Simulation summary

With r²SCAN, we obtain for the (Si_Ga + Sc_Ga) complex in gallium(III) nitride (charge +1, C1 symmetry, local vibrational mode: the highest of 7, mainly a stretch of N-Si) a ²⁸Si→³⁰Si isotope shift of the harmonic frequency for the defect's Si atom of -5.1 1/cm and a harmonic wavenumber shift Δν for ¹⁵N-for-¹⁴N substitution at one nitrogen atom 1.75 Å from the defect's silicon of -17.5 1/cm. With GGA-PBEsol, we obtain for monoclinic HfO2 of space group P21/c doped with Al (3.12% of cation sites) and Sc (3.12% of cation sites), compensated by vacancies on 1.56% of O sites (unstressed, disorder represented by a single Hf30AlScO63 quasirandom cell) (remark: not checked against measurements) an average high-frequency dielectric constant ε∞ of 4.89. Calculations on Pd on Ga's site in zinc-blende GaAs (F-43m) (charge -1, spin 1, about C3v symmetry, nucleus: As with 4 Ga at 2.44 to 2.45 Å, 6.25 Å from the atom with the most spin, mean of 3 alike) with HSE (remark: the ground state is unsure; sensitive to the k-mesh; the isotropic part lacks core polarization; in a test radical the isotropic part was over 25% off the all-electron value) yield an isotropic part of the ⁷⁵As hyperfine interaction of 9.67 MHz and a b(⁷⁵As) (anisotropic hf term, A∥ = a + 2b) of 2.42 MHz. With GGA-PBEsol, we obtain for the band of the antisymmetric N-H stretch of NH2 bonded to Si (one mode per cell) at the reacting site after the step N-H* + HfCl4 → N-HfCl3* + HCl on NH2/NH-terminated β-Si3N4(0001) (6.0 NH2 nm⁻², 6.0 NH nm⁻²) (1.5 nm² per periodic cell) (remark: such values missed their lab check in r2SCAN+rVV10; the product may have lower forms) a harmonic frequency ω of 3547 1/cm.